Simulation summary

Q: What does PBE give for TiCoCu2 (space group P4mm, No. 99) (under biaxial strain of +1.5% in the (001) plane)?
A: The density of states at the Fermi level is 0.506 states/eV per atom, the mean Fermi velocity ⟨vF⟩ is 3.286 10⁵ m/s and the elastic strain energy is 3.792 meV atom⁻¹.

Q: What does PBEsol give for VNiZn (space group Imm2, No. 44)?
A: The density of states at the Fermi level is 0.841 states/eV per atom and the mean Fermi velocity ⟨vF⟩ is 2.275 10⁵ m/s.

Task: estimate the PBE result for Mn3Pt (space group P63/mmc).
Answer: density of states at the Fermi level 0.481 states/eV per atom

Q: What does PBEsol give for AgNa2N (space group P4/mmm, No. 123)?
A: The density of states at the Fermi level is 0.268 states/eV per atom and the mean Fermi velocity ⟨vF⟩ is 2.341 10⁵ m/s.

Task: estimate the LDA result for Bi2SbTe3 (space group P-3m1, No. 164).
Answer: density of states at the Fermi level 0.551 states/eV per atom

Task: estimate the PBEsol result for VNiCu (space group Imm2) (-1.5% uniaxial strain along [001]) (remark: doubtful: the k-mesh, or the interpolation on it, may be too coarse).
Answer: density of states at the Fermi level 0.689 states/eV per atom

Q: What does PBE give for NaScBi2As2 (space group Pm, No. 6) (with the lattice vectors of NaScBi2Sb2) (remark: doubtful)?
A: The density of states at the Fermi level is 0.567 states/eV per atom.

Q: What does PBEsol give for Pb2CuH6 (space group I4/mmm)?
A: The density of states at the Fermi level is 0.148 states/eV per atom.

Q: What does PBE+D3 give for TlBPAs (space group R3m, No. 160)?
A: The density of states at the Fermi level is 0.148 states/eV per atom.

Task: estimate the revPBE result for MoSi2 (space group Fm-3m).
Answer: density of states at the Fermi level 0.797 states/eV per atom, mean Fermi velocity ⟨vF⟩ 3.986 10⁵ m/s and ΔE relative to P6222 813.6 meV atom⁻¹

Task: estimate the PBE result for B1 hafnium monocarbide.
Answer: density of states at the Fermi level 0.139 states/eV per atom

Task: estimate the WC result for FeCo2Ni3 (space group C2/m, No. 12).
Answer: density of states at the Fermi level 1.049 states/eV per atom, degree of spin polarisation around EF -71.23 % and maximum local spin moment 2.647 μ_B